DFT results

Calculations on the reaction Cl* + H* → HCl(g) (recombinative desorption; both atoms leave one Ge atom) with both atoms from the first of two neighbouring top atoms that aren't dimerised (GeH-Cl and GeH-H) on otherwise H-covered Si(001)-2×1, with its top three layers of Ge (2.36 nm² surface cell) with transition-state theory on ωB97M-V//r2SCAN+rVV10 with a CCSD(T) cluster correction (remark: r2SCAN+rVV10 missed its lab check on barriers) yield a log10 of k in 1/s for the activated step at a temperature of 400 °C of -1.4, a log10 of k in 1/s for the activated step at a temperature of 600 °C of 2.1, a log10 of k in 1/s for the activated step at a temperature of 800 °C of 4.3 and a log10 of k in 1/s for the activated step at a temperature of 1000 °C of 5.8. Calculations on an ordered monolayer of the aminosilane C15H35NOSi (O-H* + R-SiMe2(NMe2) → O-SiMe2R* + HNMe2, R = 11-hydroxyundecyl) on α-quartz SiO2(0001) surface with a geminal silanol density of 9.7 nm⁻² (2.44 molecules/nm², 2 per cell) with BEEF-vdW on rev-vdW-DF2 geometries (remark: this kind of calculation missed its lab check; such changes were mostly too negative) yield a work function shift ΔΦ on coating (vacuum-level step, excluding band bending) of -1.25 eV. With r2SCAN ΔSCF on r2SCAN+rVV10 geometries, we obtain for a C atom (bonded to 3 H and N; one of 4 alike) of gaseous tetrakis(ethylmethylamido)tin (Sn(NEtMe)4) (one molecule in free space) an E_B(C 1s) (E_vac = 0, calibrated to one experimental line) of 290.84 eV, a ΔE_B(C 1s) relative to C bound to 4 H in CH4(g) of 0.00 eV, a C 1s binding-energy shift excluding final-state relaxation, relative to C coordinated to 4 H in gaseous CH4 of 0.98 eV and a screening term in ΔE_B(C 1s) relative to C bound to 4 H in CH4(g) of -0.98 eV. Calculations on diamond-structure Si (Fd-3m) in which Al replaces 0.781% of the atoms (N_Al = 3.9×10²⁰ cm⁻³) (periodically doped with neutral impurities, r2SCAN cell parameters from before doping, excluding SOC) with HSE06 on r2SCAN geometries (remark: this method missed its lab check) yield a theoretical bandgap shift upon doping, measured between the host-like band edges of -0.074 eV. Calculations on a H–Zn defect pair (H_i–Zn_Ga) in InGaZnO4 [P2/m] (0 charge state, Ga and Zn arranged in ordered rows) with r²SCAN (remark: such values missed their lab check, which had only other elements) yield an initial-state ΔBE(Zn 2p) vs. defect-free crystal (single atom at r = 1.0 Å from defect center) of 0.07 eV, a ΔE_B(Zn 2p) relative to the perfect crystal (initial state, mean of 2 atoms 2.8 Å from the defect centre) of 0.14 eV, an initial-state ΔBE(In 3d) vs. defect-free crystal (single atom at r = 3.1 Å from defect center) of 0.09 eV, a ΔE_B(Zn 2p) relative to the perfect crystal (initial state, mean of 2 atoms 3.8 Å from the defect centre) of -0.12 eV and a ΔE_B(Zn 2p) relative to the perfect crystal (initial state, mean of 2 atoms 4.0 Å from the defect centre) of -0.14 eV. With ωB97M-V//ωB97X-D3(BJ), we obtain for the gas-phase dissociation GaCl3(NHMe2)⁺ (in loosely held pieces) → GaCl2(NHMe2) + Cl⁺ (remark: not checked against measurements) a D(0 K) of 8.15 eV. Calculations on the reaction [C2H3O2]* + AlMe3 → Me* + [C2H3O2]AlMe2* (AlMe3 = trimethylaluminium) at a full inhibitor layer of acetic acid (bound by AcOH + OH* → C2H3O2* + H2O; 5.4 per nm²), less one molecule per cell, on amorphous Al2O3 with 7.2×10¹⁴ OH/cm² (cell footprint 1.11 nm², gas pressure set to 10 Pa) with transition-state theory on ωB97M-V//r2SCAN+rVV10 (remark: not checked against measurements; a chelated product may be lower; one patch of a glass that a learned potential made; other bonds change too; the product can fall back, so it assumes a further step that takes 1 s; the reference layer relaxed to a lower form; the slab has a lower form; with estimated vibrations) yield a log10 of the net turnover frequency in s⁻¹ at 150 °C, neglecting competing reactions of -14.1, a log10 of the net turnover frequency in s⁻¹ at 250 °C, neglecting competing reactions of -12.1 and a log10 of the net turnover frequency in s⁻¹ at 350 °C, neglecting competing reactions of -12.5. With r2SCAN+rVV10, we obtain for the reaction In* + 3 F* + 2 HCOOH(g) → In vacancy + InF(HCOO)2(g) + 2 HF(g) at a top In atom (originally bonded to 3 O and 3 F) on surface-fluorinated bixbyite In2O3(111) (F coverage: 3.4 atoms/nm²) (1.78 nm² surface cell) (remark: this method missed its lab check on which materials etch) an overall reaction energy per atom removed of 5.52 eV. Calculations on the aqueous cleavage of the Si-Si bond of SiH2(OH)-SiH2PH2 (a cluster model of phosphorus-doped silicon) by OH⁻ (3 further explicit waters, etchant at 1 mol/L, associative path) with ωB97M-V/SMD//B3LYP-D4 (remark: this method missed its lab check) yield an electronic energy of the product complex relative to the isolated reactants of -168.5 kJ/mol. With ωB97X-D3(BJ), we obtain for gaseous CdBr2⁺ (doublet, cation of: cadmium dibromide) a minimum Cd–Br distance between central atom and ligand of 2.348 Å, a longest Cd–Br distance from the central atom to a ligand of 2.582 Å and an angle subtended at Cd by two Br atoms of 180 degrees. Calculations on the gas-phase dissociation PCl2(NEt2)⁻ → PCl(NEt2)⁻ + Cl with ωB97M-V//ωB97X-D3(BJ) (remark: not checked against measurements) yield a D(0 K) of 3.08 eV. Calculations on an isolated pair of neutral La and Au atoms (lowest electronic state found, spin-unrestricted) with scalar-relativistic CCSD(T) (remark: unlike r2SCAN's) yield a 2M_S at R = 0.8 Å of 4, a 2M_S at R = 2.2 Å of 0.00 and a 2M_S at R = 2.4 Å of 0.00. Calculations on vacancy-mediated Pt diffusion in WSi2 [I4/mmm] (occupying the Si lattice site, associated with a missing Si atom) with optB86b-vdW on r2SCAN geometries (remark: the same calculation in r2SCAN missed its lab check; may not be converged with the cell's size) yield an extrinsic diffusion activation energy (fixed vacancy concentration) of 0.60 eV. Calculations on the (2 -1 1) facet of RuAl [Pm-3m] (unreconstructed, vicinal to Al-ended (100), lowest-energy edge termination in PBEsol at midway chemical potentials, whose least coordinated atom is Al with 6 neighbours, stoichiometric) with RPBE on rescaled PBEsol geometries (remark: not checked against measurements) yield an E_surf (chemical potentials midway between the pure elements' limits) of 1.79 J/m². With r2SCAN on r2SCAN+rVV10 geometries, we obtain for a C atom (in C3H2CoNO4; bonded to O and Co; one of 3 alike) of reacted Co(CO)3(NO) (turned into C3HCoNO4 (with H from the slab, on H and Ru)) on (0001) surface of ruthenium with every fcc hollow occupied by one hydrogen atom (surface coverage 0.99 nm⁻²) (remark: other products may be lower) a ground-state Bader charge of C of 1.00 e, a C Bader charge (core-hole state, incl. hole charge) of 0.34 e, a Bader electron gain ΔN of the adsorbate in response to core ionization (overestimates the transferred charge) of 0.89 and a highest minus lowest initial-state C 1s core-level shift (CLS) among like atoms of 0.34 eV. With PBEsol, we obtain for an adsorbed Al atom on the Al termination of D0_22-ordered Al3Hf(101) (bulk-terminated, minimum-surface-energy termination) (remark: the same calculation in r2SCAN missed its lab check on pure metals' adatoms) a migration barrier parallel to [010] of 0.25 eV, a ΔE_f + ΔE_m for diffusive transport along [010], stoichiometric crystal at 300 °C of 1.13 eV, a migration energy perpendicular to [010] of 0.33 eV and an E_f + E_m, diffusion ⊥ [010], stoichiometric, 300 °C of 1.21 eV. Calculations on a Zn atom (bonded to 3 O at 2.04 to 2.18 Å and 1 Ga at 2.41 Å; 3.4 Å from the defect's centre; 1.8 Å into the amorphous InGaZnO4 from the interface) at C on O's site with added H (charge +3; 0.3 Å into the amorphous InGaZnO4 from the interface) in a stack of a-Al2O3/a-InGaZnO4 stack with r2SCAN ΔSCF on HSE06 geometries (remark: atoms' shifts narrowly missed their lab check; one small model of the interface; includes a wider rearrangement of the stack; atoms move off their sites; a lower structure may be missing) yield a Zn 2p chemical shift from the average binding energy in the bulk-like region of the amorphous InGaZnO4 in the absence of the defect of 0.67 eV. With r²SCAN, we obtain for the non-polar Pbcn phase of HfO2 (ε_xx = ε_yy = +1% referred to the polar phase's (101) plane, this phase's own lowest-energy orientation) (remark: not checked against measurements) a pseudocubic lattice parameter, shortest axis of 5.080 Å, a pseudocubic lattice parameter b_pc, with a_pc ≤ b_pc ≤ c_pc of 5.134 Å and a max(a_pc, b_pc, c_pc) of 5.555 Å. Calculations on the aqueous cleavage of the In-P bond of In(OH)2(H2O)-PH2 (a cluster model of InP) by acetic acid (3 further explicit waters, etchant at 1 mol/L, a path on which the metal first binds the new group) with LC-ωPBE-D3(BJ)/SMD//B3LYP-D4 (remark: this method missed its lab check; the change with temperature is unreliable; the metal has fewer neighbors than in many solids, so may react far more easily than its film; the metal may hold too few waters; ωB97M-V's barriers on metals are below measured ones) yield a per-bond log10 TST rate (rate in s⁻¹) for 1 M etchant at T = 80 °C of 0.2. Calculations on the Σ = 33 (441) symmetric tilt boundary about the [1-10] axis in fcc Al with r²SCAN yield a r_void,max (void center to nearest nucleus) of 2.20 Å. Calculations on the Ta interstitial in α-quartz GeO2 with r²SCAN (remark: the guest may have taken a host atom's site) yield a Bader charge of the Ta atom in charge state +4 of 3.04 e, a Bader charge of the Ta atom in charge state +3 of 2.98 e and a Bader charge of the Ta atom in charge state +1 of 2.98 e. With r2SCAN-D4//ωB97X-D3(BJ), we obtain for dissociative ionization of gaseous Ga(OH)2 by electron impact to give Ga(OH) + OH⁺ + 2 e⁻ (remark: not checked against measurements) a thermodynamic threshold (T = 0 K) of 15.27 eV. With ωB97X-D3(BJ), we obtain for gaseous TiCl3(OPh)⁻ (doublet, anion of: trichloro(phenoxo)titanium) a zero-point energy of 2.674 eV. Calculations on a Zn dopant on a C site in 4H-SiC (4H polytype, C(h) site, q = -1, 1 unpaired electron, no phonon-carrier scattering, defect concentration 1×10²⁰ cm⁻³, directionally averaged) with PBEsol (partly with r2SCAN force constants) + T-matrix and Boltzmann transport (remark: the same calculation in r2SCAN missed its lab check on dopants that give free carriers; the defect's scattering is probably a little low; leaves out scattering by the defect's spin or reorientation; rough, as its electronic state depends on the k-points; sensitive to a small gap between the defect's levels) yield a lattice thermal conductivity κ_L at 300 K including only the force-constant perturbation of the defect of 122 W m⁻¹ K⁻¹. With ωB97M-V//ωB97X-D3(BJ), we obtain for gaseous MoCl4(NCMe)2 (name: bis(acetonitrile)tetrachloromolybdenum) (remark: the singlet is spin-contaminated, so the true gap is probably about twice this) a ΔE_elec(singlet − triplet) of 0.33 eV. With PBEsol ΔSCF on r2SCAN+rVV10 geometries, we obtain for a surface Al atom (bonded to 3 N, and to F of the adsorbate; level with the adsorbate-free surface's top heavy atom; Al-N 1.81 to 1.90 Å, Al-adsorbate F 1.82 Å; one of 2 alike) beside intact adsorbed WF6 on bare AlN(10-10) (coverage 1.08 per nm²) (remark: its lab check passed, but had no case like this; partly dissociated, with a bond stretched by over 18%; its calibration, in a metal, may not carry over; at best metastable, as a reacted form is lower) an Al 2p3/2 BE (vs. E_vac of the adsorbate-free surface, one-point calibration to experiment) of 78.31 eV. With LAK + Boltzmann transport with a constant relaxation time, we obtain for MoSi2-type Ti2Pd [I4/mmm] (after r2SCAN structural relaxation) (remark: the same calculation in r2SCAN missed its lab check on Hall coefficients for a constant mean free path) a weak-field ordinary Hall coefficient at 295 K with the magnetic field along the a axis of 0.795 ×10⁻¹⁰ m³/C, a normal Hall coefficient at 295 K in a weak magnetic field parallel to c (negative for n-type conduction) of -0.542 ×10⁻¹⁰ m³/C and an ordinary ⟨R_H⟩ (295 K, B → 0, orientation average) of 0.350 ×10⁻¹⁰ m³/C. With LAK on r2SCAN geometries, we obtain for an In atom (bonded to 6 O at 2.07 to 2.59 Å) in a-InGaO (In:Ga = 1:1) (defect-free quenched configuration #2) (remark: such values missed their lab check, which had only other elements; a learned potential made the glass) a QCC C_Q for In-115 of -241 MHz. Calculations on the reaction [C4H6O2]H* + RuO4 → [C4H6O2]ORuO2(OH)* at a full inhibitor layer of butanoic acid (bound by nPrCOOH + NH2* → C4H7O2* + NH3; 4.3 per nm²) on amorphous Si3N4 with 4.3 NH2 and 4.3 NH per nm² (1.16 nm² cell) with HSE06-D3(BJ)//r2SCAN+rVV10 (remark: not checked against measurements; its edge-sharing tetrahedra may be unusually reactive; one patch of a glass that a learned potential made; the slab has a lower form) yield an energy of the adsorbed products relative to the separated reactants of -2.05 eV. Calculations on initially bare Si(100), with buckled dimers (p(2×2)), after adsorbing 6.8 F per nm² (1.18 nm² cell) with r2SCAN+rVV10 (remark: from a provisional projection) yield an initial-state average ICOHP of the back bonds to Si left unbroken, for surface Si that gains 1 added F neighbours of -5.59 eV and a mean ICOHP of remaining silicon–silicon back bonds after the modification at surface Si attached to 1 added F of -5.50 eV. With ωB97M-V/SMD//B3LYP-D4, we obtain for the second transition state in the aqueous cleavage of the Hf-O bond of Hf(OH)3-OHf(OH)3 (a cluster model of HfO2) by HO2⁻ (keeping its O-O bond) (3 further explicit waters, etchant at 1 mol/L, a path on which the metal first binds the new group; at this point: H transfer) a WBI(Hf–O_leaving) of 0.45, an intrinsic atomic orbital partial charge on the central hafnium atom of 1.70 e and an intrinsic atomic orbital (IAO) charge of the departing oxygen of -0.82 e. With HSE06, we obtain for a Fe dopant on a Ti site in rutile TiO2 [P4_2/mnm] (charge +2, spin 2, about Cs symmetry, nucleus: Fe with 6 O at 1.76 to 1.91 Å, part of the defect and with the most spin) (remark: transition-metal guests' couplings missed their lab check; the orbital term is left out, and may be large) a ⁵⁷Fe hyperfine principal value of smallest magnitude of -10.5 MHz, a principal component of the ⁵⁷Fe hyperfine tensor (second largest in magnitude) of -12.1 MHz, a principal ⁵⁷Fe hyperfine coupling constant of largest magnitude of -13.9 MHz and a core-polarization contribution to the ⁵⁷Fe isotropic hyperfine coupling constant of -21.4 MHz.